Simulation summary

r2SCAN on a learned potential's paths run on ordered Sn0.25Ge0.75 (P-4m2), vacancy-mediated Ge self-diffusion, path: the easiest finished: activation energy for migration = 0.71 eV